DFT results

PBEsol on HSE06 geometries gives an Au dopant on a Ge site (Au_Ge) in rutile GeO₂ (charge -1, spin 1, about D2h symmetry, nucleus: Ge with 6 O at 1.82 to 1.94 Å, 2.92 Å from the atom with the most spin, mean of 2 alike) a germanium-73 quadrupole coupling constant (QCC) of -27.8 MHz and a net spin within the atom's Voronoi cell of 0.001 electrons.